formula & symmetry & functional & result \\
\hline
tetragonal RbKLi$_2$Mn$_4$As$_4$ & P4/nmm, tetragonal & r2SCAN & bulk modulus 31 GPa \\
trigonal Sc$_2$HgB$_3$ & P$\bar{3}$m1, trigonal & r2SCAN & formation energy per atom -0.73 eV per atom \\
orthorhombic Sc$_4$Hf$_2$C$_4$IBr & Pmma, orthorhombic & r2SCAN & G-modulus 84 GPa; Young's modulus 204 GPa \\
monoclinic CuPSe$_2$ & P2$_1$/c, monoclinic & DD-RSH-CAM with spin-orbit coupling & calculated minimum direct energy gap less the fundamental gap with the dielectric-dependent range-separated hybrid DD-RSH-CAM 0.61 eV \\